DFT results

## rhombohedral MnPt2Al4 [R-3m, #166]
SOGGA results
volume: 14.7 A^3/atom

## orthorhombic Hf2ZrCrN4 [Pmmm, #47]
r²SCAN+SOC results
calculated bandgap energy: 0.00 eV

## NiAgPd3Al [P-6m2]
EAM (force field) results
lowest q = 0 optical phonon frequency ν_opt (minus sign if imaginary): -58.50 cm^-1

## orthorhombic Cs2Ag2HfSe4 [C222, #21]
SCAN results
average electron effective mass: 0.34 m₀

## hexagonal MgTi2B6 [P6/mmm, #191]
PET-MAD-S 1.6 (machine-learned potential) results
remark: without LO-TO splitting
highest-frequency Γ mode without LO–TO splitting: 798 cm^-1

## orthorhombic Cd3HgS3Se [Amm2, #38]
r2SCAN results
transverse elastic wave velocity in the polycrystal: 1.689 km s⁻¹
θD^el: 190.3 K

## fcc Al, strained +2.25% in shear between [001] and [110]
mTASK results
calculated bandgap energy: 0.00 eV
experiment: unstrained Al (Fm-3m): band gap 0 eV (a metal, no gap)

## orthorhombic FeTi2Si2 [Immm, #71]
HSE06 results
density of electronic states g(E) within roughly 0.2 eV on either side of the Fermi level: 0.500 states/eV per atom